{"compound": "Si(110), with one H on each top Si atom", "system": "etch step (*Si)(*SiH)2SiH + CF3(g) → (*Si)(*SiH)2Si• + CHF3(g) (CF3• taking H), 1.25 nm² cell", "method": "transition-state theory on HSE06-D3(BJ)//r²SCAN+rVV10 with a CCSD(T) cluster correction", "remark": "this method missed its lab check on barriers; semilocal DFT tends to lower or remove radicals' barriers", "log10 of the rate of passage through the TS in s⁻¹ per free site from the gas-phase reactant at 1 Torr and 25 °C": 1.7, "log10 of the rate of passage through the TS in s⁻¹ per free site from the gas-phase reactant at 1 Torr and 250 °C": 2.0, "log10 of the rate of passage through the TS in s⁻¹ per free site from the gas-phase reactant at 1 Torr and 600 °C": 2.4, "log₁₀ of the surface reaction rate constant k (s⁻¹) from the adsorbed state at 25 °C": 10.4}
{"compound": "niccolite (nickel monoarsenide)", "system": "cell and coordinates from the r²SCAN meta-GGA", "method": "HSE06 + Boltzmann transport with a constant mean free path", "remark": "the same calculation in r2SCAN missed its lab check; the lattice has imaginary phonons at 295 K in one or more functionals; the mean Hall coefficient's sign depends on the scattering that is assumed", "ordinary Hall coefficient R0 at 295 K in a weak field parallel to a (negative for electron-like carriers) [×10⁻¹⁰ m³/C]": 0.366, "ordinary Hall resistivity per unit field ρH/B at 295 K for weak B along c (negative for electron-like conduction) [×10⁻¹⁰ m³/C]": -1.13, "orientationally averaged weak-field ordinary Hall coefficient at 295 K [×10⁻¹⁰ m³/C]": -0.134}
{"compound": "monoclinic hafnium dioxide", "space_group": "P21/c, No. 14", "system": "Fe_i center, in the lowest-energy configuration along its migration path", "method": "GGA-PBEsol", "remark": "not checked against measurements", "relaxation volume of the defect with charge 0 [Å3]": 6.6}
{"compound": "amorphous SiO2 with 4.1 Si-CH3 per nm²", "system": "etch step (*O)3Si(CH3) + HF(g) + HF(g) → (*O)3SiF + CH4(g) + HF(g) (HF replacing CH3, with a second HF as the proton's relay), at the Si that starts bonded to O at 1.62, O at 1.64, O at 1.67 and C at 1.85 Å, whose 1.85 Å bond breaks, 1.45 nm² cell", "method": "r²SCAN+rVV10", "remark": "not checked against measurements; one patch of a glass that a learned potential made; one site of one small amorphous model", "co-adsorption energy of the two reactant molecules (negative if bound) [eV]": -0.94}
{"compound": "the gas-phase reaction ZnH(OtBu) → ZnH(OH) + Me2C=CH2", "method": "r²SCAN-D4//PBE0-D3(BJ)", "remark": "not checked against measurements", "ΔH(298 K) of reaction [kJ/mol]": 60.1}
{"compound": "H_i near the SiO2/Si0.5Ge0.5(001) interface, Si0.5Ge0.5 strained to Si", "system": "d = 2.1 Å from interface 1 into Si0.5Ge0.5, q = +1: 2 Si neighbours, q = -1: 1 Si neighbours", "method": "HSE", "remark": "one site in one model; its depth differs with its charge", "net spin magnetic moment in charge state -1 [Bohr magnetons]": 0.00, "closest-neighbor bond length of the H atom, to Si, charge state -1 [Å]": 1.666, "IAO charge on the hydrogen atom (q = -1) [e]": -0.24}
{"compound": "a vacancy of Se beside a vacancy of Se in the same plane in free-standing monolayer GaSe", "method": "rev-vdW-DF2", "remark": "such values missed their lab check", "acceptor ionization energy (-1/0) [eV]": 1.34, "charge-state transition level (-1/0) under the CBM [eV]": 0.52, "(0/-1) charge transition level relative to the vacuum level [eV]": -4.68, "charge-state transition level (-2/-1) referenced to the VBM [eV]": 2.13, "charge-state transition level (-2/-1) under the CBM [eV]": -0.26, "(-1/-2) charge transition level relative to the vacuum level [eV]": -3.89}
{"compound": "reaction Si2H6* → SiH3SiH2* + H* on Si-terminated CoSi2(111) precovered with 5.4 SiCl per nm²", "system": "cell cross-section 1.12 nm^2", "method": "optB88-vdW//rev-vdW-DF2", "remark": "the same calculation in rev-vdW-DF2 missed its lab check on clean surfaces' barriers; the clean surface's value is doubtful; it binds differently on the clean surface", "transition-state destabilisation relative to the clean surface, both energies referenced to the gas (positive = less stable) [eV]": 0.59}
{"compound": "a single Mn adatom at a B step (with a triangular microfacet) of Cu(111)", "method": "GGA-PBEsol", "remark": "the same calculation in r2SCAN+rVV10 missed its lab check on metal adatoms", "ΔE_ads at the bottom of the step, from the free atom (negative for exothermic adsorption) [eV]": -3.641}
{"compound": "nickel disilicide (NiSi2)", "system": "close-packed A-step edge (square microfacet) on the (111) face, unreconstructed fluorite lattice, single-height step modelled by a stepped (112) surface, terraces 8.8 Å across capped by a whole Si-Ni-Si triple layer, third most favourable edge in PBEsol with chemical potentials halfway between their limits, 4-coordinate Ni as the most undercoordinated atom, 1 Si atom missing per repeat compared with the bulk and terraces", "method": "GGA-PBEsol", "relaxation-induced lowering of the step energy E_step per repeat unit along the edge [meV]": 190, "number of missing neighbors within 2.80 Å per step period, in excess of those of the terraces": 2.67, "unit cell length along the step edge [Å]": 3.81, "height of the surface step [Å]": 3.11}
{"compound": "gas-phase ion-pair formation e⁻ + CuCp(PH3) → CuCp⁻ + PH3⁺ + e⁻", "method": "B2GP-PLYP-D3(BJ)//ωB97X-D3(BJ)", "remark": "not checked against measurements; a structure keeps a stray imaginary mode", "reaction threshold energy from thermochemistry at 0 K [eV]": 10.85}
{"compound": "gas-phase dissociation RhCp(CO)2 → RhCp(CO) + CO", "method": "r²SCAN-D4//ωB97X-D3(BJ)", "remark": "not checked against measurements; a ground state's spin is unsure", "bond dissociation energy at 0 K [eV]": 2.62}